Simulation summary

formula, space group, system, functional, remark, electronic dielectric constant with a scissor shift to the HSE06 band gap, static dielectric constant ε0 with a scissor correction to the HSE06 gap
In3AlP4, I-42m, carriers: holes, "PBEsol, with the gap widened to HSE06's", -, 8.6, 11.5
calcia, -, -, "PBEsol, with the gap widened to HSE06's", -, 3.4, 15.9
BeTe2Zn, P-4m2, -, "PBEsol, with the gap widened to HSE06's", -, 7.1, 9.2
CaHgO2, R-3m, -, "PBEsol, with the gap widened to HSE06's", -, 3.8, 7.5
chalcopyrite silver aluminum disulfide, -, -, "PBEsol, with the gap widened to HSE06's", -, 5.1, 7.7
SrCu2O2, I41/amd, carriers: both, "PBEsol, with the gap widened to HSE06's", -, 5.1, 14.4
Cd4MgS5, I-4, -, "PBEsol, with the gap widened to HSE06's", -, 4.9, 8.2
NaO2Pr, I41/amd, -, "PBEsol, with the gap widened to HSE06's", 4f levels left out, 3.5, 20.4
osarsite (AsOsS), P21/c, -, "PBEsol, with the gap widened to HSE06's", -, 14.9, 22.2
aluminium sulphide, R-3c, -, "PBEsol, with the gap widened to HSE06's", -, 6.4, 13.8
BaBr4Cs2, I-42d, -, "PBEsol, with the gap widened to HSE06's", -, 2.9, 11.8
MgAl2GeN4, I-42m, -, "PBEsol, with the gap widened to HSE06's", -, 4.3, 8.2
Mg2N4SiSn, I-42m, -, "PBEsol, with the gap widened to HSE06's", -, 4.7, 8.8
Ag2AlGaSe4, I-4, -, "PBEsol, with the gap widened to HSE06's", -, 6.6, 9.3
calcite LuBO3, R-3c, -, "PBEsol, with the gap widened to HSE06's", -, 3.1, 12.6
beta-beryllium monoxide, -, -, "PBEsol, with the gap widened to HSE06's", -, 2.8, 6.8
praseodymium scandium oxide, Pnma, -, "PBEsol, with the gap widened to HSE06's", 4f levels left out, 4.3, 28.1
chalcopyrite cadmium silicon diarsenide, I-42d, -, "PBEsol, with the gap widened to HSE06's", -, 10.8, 13.3
Cd2MgS3, Cmc21, -, "PBEsol, with the gap widened to HSE06's", -, 4.6, 7.8
CdMgP4Si2, I-4, -, "PBEsol, with the gap widened to HSE06's", -, 8.6, 11.1
BeTe4Zn3, I-42m, carriers: both, "PBEsol, with the gap widened to HSE06's", -, 7.2, 9.6
AlS, P63/mmc, -, "PBEsol, with the gap widened to HSE06's", -, 5.4, 7.2
Sr3CaO4, Cmmm, carriers: electrons, "PBEsol, with the gap widened to HSE06's", -, 3.4, 23.2
HgCd2S3, Cc, -, "PBEsol, with the gap widened to HSE06's", -, 6.2, 11.8